Simulation summary

We ran DFT (PBE) on a sheet of WSeTe and found that its electron affinity χ is 3.4 eV.

We ran HSE06 hybrid DFT on a free-standing 2D crystal of germanium selenide and found that its electron affinity χ is 3.2 eV.

We ran DFT-LDA on a free-standing 2D crystal of BiSbIBr5 (under an in-plane biaxial strain of +2.25%) (remark: doubtful) and found that its electron affinity χ is 4.8 eV.

When a free-standing 2D crystal of indium monotelluride is calculated with DFT (PBE), the electron affinity χ is 4.1 eV.

We ran MS2 on a free-standing 2D crystal of titanium disulfide and found that its electron affinity χ is 6.0 eV.

When a free-standing 2D crystal of SnSSe is calculated with DFT-LDA (remark: doubtful), the electron affinity χ is 6.0 eV.

We ran PBE+rVV10L on a free-standing 2D crystal of Bi3SbSe2Te4 (remark: doubtful) and found that its electron affinity χ is 4.8 eV.

We ran DFT (PBEsol) on a free-standing 2D crystal of InSb3Se4Te2 (at the lattice parameters of BiSb3Se4Te2) (remark: doubtful) and found that its electron affinity χ is 4.9 eV.

When a free-standing 2D crystal of Ge2Bi3SbTe8 is calculated with DFT (PBE), the electron affinity χ is 4.1 eV.

When a free-standing 2D crystal of tungsten molybdenum oxide (W2MoO6) is calculated with SCAN, the electron affinity χ is 5.4 eV.

We ran DFT-LDA on a sheet of SnGeTe2 and found that its electron affinity χ is 4.0 eV.

We ran PW91 on a free-standing 2D crystal of Mo3Se5S (remark: doubtful) and found that its electron affinity χ is 4.1 eV.

We ran HSE06@PBE on a sheet of SnSb2Te4 (+1.5% biaxial strain in its plane) and found that its electron affinity χ is 4.3 eV.

When a free-standing 2D crystal of arsenic trisulfide (uniaxial strain of -1% in the sheet plane, transverse to the shortest primitive vector) is calculated with SCAN, the electron affinity χ is 3.8 eV.

When a free-standing 2D crystal of AsSbSe2Te is calculated with PBE0@PBE (remark: doubtful), the electron affinity χ is 4.1 eV.

When a free-standing 2D crystal of Re3Te2Se2Br (under an in-plane biaxial strain of +1%) is calculated with DFT (PBEsol), the electron affinity χ is 5.0 eV.

We ran DFT (PBE) on a free-standing 2D crystal of BiGe2SbS5 (under an in-plane biaxial strain of +0.75%) (remark: doubtful) and found that its electron affinity χ is 5.1 eV.

When a free-standing 2D crystal of ordered W0.5Mo0.5S2 (uniaxial ε = +1% along the shortest lattice translation) is calculated with AM05, the electron affinity χ is 4.0 eV.

When a free-standing 2D crystal of gold aluminum selenide (AuAlSe2) (under an in-plane biaxial strain of +0.75%) is calculated with PBE0@PBE (remark: doubtful), the electron affinity χ is 4.1 eV.

We ran DFT (PBE) on a sheet of LiAlCl4 and found that its electron affinity χ is 3.1 eV.

We ran HSE06 hybrid DFT on a free-standing 2D crystal of GST124 (remark: doubtful) and found that its electron affinity χ is 4.0 eV.

We ran r2SCAN+D3(BJ) on a free-standing 2D crystal of BiSbSeTe2 (under an in-plane biaxial strain of +1.5%) (remark: doubtful) and found that its electron affinity χ is 4.7 eV.

When a free-standing 2D crystal of ScInSe2Te is calculated with DFT (PBE) (remark: doubtful), the electron affinity χ is 4.7 eV.

We ran HSE06@PBE on a free-standing 2D crystal of lead tin oxide (PbSn3O4) (remark: doubtful) and found that its electron affinity χ is 2.4 eV.